Compound & Space group & Case & Theory & Remark & top zone-centre optical mode [cm^-1] \\
\hline
As2 Br1 C1 Cl1 Sr2 & No. 8 & -1.5% axial strain along [010] at fixed cross-section & HSE06 hybrid DFT & without LO-TO splitting & 1120 \\
Ga1 N2 Y1 & No. 160 & same cell size and shape as ScGaN$_2$ & r2SCAN meta-GGA & without LO-TO splitting & 823 \\